Calculated properties

formula, space group, case, method, result
Cs2NiTeO6, P-3m1, at 8 GPa, PBEsol+DMFT, largest persistent d-electron local moment in the paramagnet 0.037 Bohr magnetons; maximum short-time (τ = 0) d-shell moment 1.174 Bohr magnetons
MnLaNP, #129, under biaxial strain of +1.5% in the (001) plane, PBEsol+DMFT, largest persistent d-electron local moment in the paramagnet 0.894 Bohr magnetons; maximum short-time (τ = 0) d-shell moment 2.062 Bohr magnetons; quasiparticle mass enhancement 1/Z 2.111
Pt2Co2Rh, #12, -, PBEsol+DMFT, largest persistent d-electron local moment in the paramagnet 1.264 Bohr magnetons; maximum short-time (τ = 0) d-shell moment 1.809 Bohr magnetons; quasiparticle mass enhancement 1/Z 2.535
NiCoCr6, #187, -, PBEsol+DMFT, largest persistent d-electron local moment in the paramagnet 0.376 Bohr magnetons; maximum short-time (τ = 0) d-shell moment 2.049 Bohr magnetons; quasiparticle mass enhancement 1/Z 1.390
Au4Ti, #87, under biaxial strain of -1% in the (001) plane, PBEsol+DMFT, largest persistent d-electron local moment in the paramagnet 0.351 Bohr magnetons; maximum short-time (τ = 0) d-shell moment 1.688 Bohr magnetons; quasiparticle mass enhancement 1/Z 1.287
Ir2Co3PtAl2, Pmmm, "+1% biaxial strain in the (001) plane, other dimensions held", PBEsol+DMFT, largest persistent d-electron local moment in the paramagnet 0.819 Bohr magnetons; maximum short-time (τ = 0) d-shell moment 1.631 Bohr magnetons; quasiparticle mass enhancement 1/Z 1.901
Ir6CrMo, #123, "ε = -4.5% along [100], all other strain components zero", PBEsol+DMFT, largest persistent d-electron local moment in the paramagnet 1.420 Bohr magnetons; maximum short-time (τ = 0) d-shell moment 2.408 Bohr magnetons; quasiparticle mass enhancement 1/Z 1.841
GaAu2Mn, #47, -, PBEsol+DMFT, largest persistent d-electron local moment in the paramagnet 3.652 Bohr magnetons; maximum short-time (τ = 0) d-shell moment 3.763 Bohr magnetons
Co2MgAsP, #42, Fmm2-ordered, PBEsol+DMFT, largest persistent d-electron local moment in the paramagnet 0.238 Bohr magnetons; maximum short-time (τ = 0) d-shell moment 1.359 Bohr magnetons; quasiparticle mass enhancement 1/Z 1.441
Mn6SiC2F6, P-31m, -, PBEsol+DMFT, largest persistent d-electron local moment in the paramagnet 4.175 Bohr magnetons; maximum short-time (τ = 0) d-shell moment 4.287 Bohr magnetons
Cu4Pt2Ni, #160, -, PBEsol+DMFT, largest persistent d-electron local moment in the paramagnet 0.442 Bohr magnetons; maximum short-time (τ = 0) d-shell moment 1.047 Bohr magnetons; quasiparticle mass enhancement 1/Z 1.634
LiCo2IO6, R3, -, PBEsol+DMFT, largest persistent d-electron local moment in the paramagnet 0.553 Bohr magnetons; maximum short-time (τ = 0) d-shell moment 1.193 Bohr magnetons